## gas-phase dissociative ionization e⁻ + InH2(OiPr) → InH2⁺ + OiPr + 2 e⁻
ωB97M-V//ωB97X-D3(BJ) results
remark: not checked against measurements
reaction threshold energy from thermochemistry at 0 K: 10.04 eV

## gas-phase ion-pair formation e⁻ + SnMe2(OH)2 → SnMe2(OH)⁺ + OH⁻ + e⁻
ωB97M-V//ωB97X-D3(BJ) results
remark: not checked against measurements
reaction threshold energy from thermochemistry at 0 K: 8.96 eV

## electron-attachment-induced cleavage of vapor-phase CH$_{2}$I into neutral CHI and the atomic hydrogen anion
r2SCAN-D4//ωB97X-D3(BJ) results
remark: not checked against measurements; a ground state's spin is unsure
reaction threshold energy from thermochemistry at 0 K: 3.95 eV

## dissociative electron ionisation of isolated AlCl3(OH2) (products: AlCl3, H2O⁺, 2 e⁻)
B2GP-PLYP-D3(BJ)//ωB97X-D3(BJ) results
remark: not checked against measurements
reaction threshold energy from thermochemistry at 0 K: 13.59 eV